Calculated properties

Cu_Al at the IrAl(110)/α-quartz SiO2(0001) coincidence interface with O-terminated SiO2 (substituting for Al 1.0 Å from the interface plane, one solute atom per 1.27 nm², matched at 10:6 surface cells, rotated by 0°, SiO2 strained by 1.4% and -0.6%) was studied in r2SCAN meta-GGA (remark: not checked against measurements; an idealized interface, with no sites tried inside the SiO2; the partner has distorted; the host has moments that may be an artifact), where its energy change on moving the solute from a substitutional site in bulk IrAl to the segregation site equals 1.65 eV.